First-principles data

At the r²SCAN level, the zirconium nickel silicide ZrNiSi3 [Cmmm] shows an elastic constant C44 of 107 GPa, an elastic constant C55 of 80.9 GPa and an elastic constant C66 of 112 GPa. According to HSE06, diindium triselenide [Imm2] has a calculated smallest valence-to-conduction band separation at the same k-point of 1.19 eV and a calculated Eg (with SOC) of 1.13 eV. As measured, In2Se3 (phase not stated) has a smallest direct gap of 1.42 eV (direct). As measured, In2Se3 (α) has a band gap of 1.2 eV. At the r²SCAN level, the zinc titanium tungsten oxide ZnTiWO6 [P-31c] shows a distance to the convex hull of 85 meV/atom, a cohesive energy of 5.91 eV per atom, a volumetric mass density of 6.66 g/cc and a ΔHf (incl. SOC) of -2.445 eV per atom. According to r2SCAN+U, the iron indium aluminum fluoride FeInAlF6 [C2] has an energy separation to the next valence band of the same spin of 0.83 eV and an absolute VBM↑–VBM↓ separation of 0.73 eV. According to r²SCAN, Au5ZnIn [Cmcm] has an Au 5d contribution to N(EF) in states per eV per Au atom of 0.069, a Zn 3d contribution to N(EF) in states per eV per Zn atom of 0.005, an In 5s contribution to N(EF) in states per eV per In atom of 0.11 and an In 5p contribution to N(EF) in states per eV per In atom of 0.44. At the r²SCAN level, ZrSe2 [P21/m] shows a K/μ of 2.09, a speed of longitudinal sound waves of 4.32 km/s, a transverse acoustic velocity of 2.33 km/s, a mean sound speed of 2.60 km/s, a Debye temp. of 270 K and a glass limit of κ_lat of 0.61 W/(m K). At the r²SCAN level, TiRh2Cu [Pmmn] shows a Ti 3d contribution to N(EF) in states per eV per Ti atom of 0.75, a Rh 4d contribution to N(EF) in states per eV per Rh atom of 0.69 and a Cu 3d contribution to N(EF) in states per eV per Cu atom of 0.35. At the r²SCAN level, the platinum bismuth arsenide Pt6Bi2As [C2/m] shows an average Bader volume per Pt atom of 18.8 Å3, an average Bader volume per Bi atom of 20.3 Å3 and an average Bader volume per As atom of 13.7 Å3. At the r2SCAN shifted to the HSE06 gap level, CmTaO4 [C2/c] shows a real part of the refractive index for E ∥ b at 589 nm of 2.08, a RI at 589 nm (vibration direction 55° from a) of 2.09 and a refractive index at 589 nm at 15° to the c axis of 2.16. According to r2SCAN+rVV10, the copper chromium tin telluride CuCrSnTe4 [Imma] has an elastic shear modulus of 23.2 GPa, an elastic modulus (E) of 61.5 GPa, a Poisson's ratio (μ) of 0.32, a volumetric mass density of 6.46 g/cc, a bulk modulus (K) of 58.5 GPa and a universal elastic anisotropy (AU) of 0.11. According to r2SCAN+rVV10, Ba2IrNSe [P4/mmm] has an average net Bader charge per Ba atom of 1.39 e, an average net Bader charge per Ir atom of -0.13 e, an average net Bader charge per N atom of -1.28 e and an average net Bader charge per Se atom of -1.37 e. At the r²SCAN level, Ta2WB2 [P4/mbm] shows a minimum B–B interatomic distance of 1.91 Å, a nearest-neighbour Ta–B distance of 2.43 Å and a nearest-neighbour W–B distance of 2.47 Å. According to r²SCAN, TaIrAl2 intermetallic [P4/mmm] has a Ta 5d contribution to N(EF) in states per eV per Ta atom of 0.50, an Ir 5d contribution to N(EF) in states per eV per Ir atom of 0.14 and an Al 3p contribution to N(EF) in states per eV per Al atom of 0.084. At the r2SCAN+rVV10 level, Ta2MoTe2S4 [P3m1] shows a mean atomic volume of 22.0 Å^3/atom. At the r²SCAN level, MgO [Ibam] shows an average Bader volume per Mg atom of 4.8 Å3 and an average Bader volume per O atom of 17.8 Å3. According to r²SCAN, the lanthanum magnesium rhodium silicide La2MgRh3Si4 [P-4m2] has a real permittivity ε′ at 633 nm of -2.7 and an Im(ε) at 633 nm of 13.